First-principles data

| compound | symmetry | case | theory | remark | result |
|---|---|---|---|---|---|
| hexagonal Ta5N6 | P6_3/mcm | one C atom captured by the Ta monovacancy, the lowest of the inequivalent Ta sites, C next to 1 N, host N/Ta displaced off the lattice sites, including the vacancy's formation, C taken from CH4 with release of H2, removed Ta referred to the pure element | PBEsol on rescaled r²SCAN geometries | not checked against measurements; the real crystal is probably full of vacancies, unlike this ideal one; a site further from the vacancy may bind it more | solution energy (without zero-point energy) 6.43 eV; solution energy (with zero-point energy from r2SCAN) 5.92 eV |
| amorphous GeS2 | - | one CO2 molecule, at one cell's lowest site, centred 3.4 Å from the nearest atom of the undisturbed glass, closest contact O to S 3.19 Å | r²SCAN+rVV10 | not checked against measurements; a learned potential made the glass | solution energy (from the free gas, negative if bound) -0.40 eV; zero-point correction to the solution energy 0.01 eV |
| IrO2 | P42/mnm | Na on Ir's site | optB86b-vdW on r²SCAN geometries | not checked against measurements | solution energy (against bulk Na and bulk Ir) -0.30 eV |
| hexagonal Ti3SiC2 | P6_3/mmc | Ge_Ti, the lowest of the inequivalent sites | r2SCAN meta-GGA | not checked against measurements | solution energy (against bulk Ge and bulk Ti) 4.96 eV |